We ran DFT-r2SCAN on a neutral native Au interstitial in BaAuAgGe2 in I-4m2, No. 119 (calculated in a cell of 25 atoms) and found that its D(E) averaged from about 0.4 eV below to about 0.4 eV above EF is 0.340 states/eV per atom.
When Cu3Au-type Sc3In is calculated with TPSS, the D(E) averaged from about 0.4 eV below to about 0.4 eV above EF is 1.425 states/eV per atom.
When Ca substituting for Y in MgYScAl in F-43m, No. 216 (1/8 substitution) is calculated with DFT-r2SCAN, the D(E) averaged from about 0.4 eV below to about 0.4 eV above EF is 0.607 states/eV per atom.
When Mo substituting for Ru in Ta2RuPt in I4/mmm, No. 139 (1/8 substitution) is calculated with DFT-r2SCAN, the D(E) averaged from about 0.4 eV below to about 0.4 eV above EF is 0.727 states/eV per atom.
When ordered Hf0.5Zr0.5Fe2 in F-43m, No. 216 is calculated with DFT (LDA), the D(E) averaged from about 0.4 eV below to about 0.4 eV above EF is 1.131 states/eV per atom, the spin polarization near EF is -17.71 % and the maximum site-projected spin moment is 1.516 μ_B.
When NbMoPt14 in P4/mmm, No. 123 is calculated with DFT-PBEsol, the D(E) averaged from about 0.4 eV below to about 0.4 eV above EF is 0.910 states/eV per atom.
When ordered Mg6ZnIn1.5Ga0.5 in P-6, No. 174 is calculated with DFT-r2SCAN, the D(E) averaged from about 0.4 eV below to about 0.4 eV above EF is 0.361 states/eV per atom and the enthalpy of mixing ΔH_mix from the P-62m end members Mg6ZnGa2 and Mg6ZnIn2 is 0.657 meV per atom.
When a neutral Ca-on-Pt antisite (4-fold site) in Ca2Pt3CuAl4 in P-4m2 (30-atom cell) is calculated with HSEsol, the D(E) averaged from about 0.4 eV below to about 0.4 eV above EF is 0.402 states/eV per atom.
When TiAg2Cu3Al4 in Cm, No. 8 is calculated with WC, the D(E) averaged from about 0.4 eV below to about 0.4 eV above EF is 0.508 states/eV per atom.
We ran DFT-HSE06 on a neutral vacancy on the Mg sublattice (next to 2 Ag, 5 La, 4 Mg and 1 Rh) in Mg4La2RhAg in Amm2, No. 38 (calculated in a cell of 32 atoms) and found that its D(E) averaged from about 0.4 eV below to about 0.4 eV above EF is 0.537 states/eV per atom.
We ran DFT-HSE06 on W2CoNi2Si4 in Imm2 and found that its D(E) averaged from about 0.4 eV below to about 0.4 eV above EF is 0.314 states/eV per atom.
When ZrNbCo4 in F-43m, No. 216 is calculated with DFT (LDA), the D(E) averaged from about 0.4 eV below to about 0.4 eV above EF is 1.510 states/eV per atom and the maximum site-projected spin moment is 0.003 μ_B.
We ran HSE03 on Cd substituting for Sc (15-fold site) in Sc5Si3 in P63/mcm, No. 193 (1/20 substitution) and found that its D(E) averaged from about 0.4 eV below to about 0.4 eV above EF is 0.494 states/eV per atom.
We ran vdW-DF-cx on the (11-20) surface of scandium monoselenide (ScSe) in P63/mmc, No. 194 (3.7-Å-thick slab) and found that its D(E) averaged from about 0.4 eV below to about 0.4 eV above EF is 0.749 states/eV per atom.
We ran DFT (LDA) on Pd2CuIn in P4/mmm, No. 123 and found that its D(E) averaged from about 0.4 eV below to about 0.4 eV above EF is 0.245 states/eV per atom.
We ran DFT-r2SCAN on a neutral vacancy on the W sublattice in NbWMoCo5 in Amm2, No. 38 (calculated in a cell of 32 atoms) (remark: doubtful) and found that its D(E) averaged from about 0.4 eV below to about 0.4 eV above EF is 0.857 states/eV per atom, its spin polarization near EF is -16.60 %, its total spin magnetic moment of the cell is 20.05 μ_B and its maximum site-projected spin moment is 1.772 μ_B.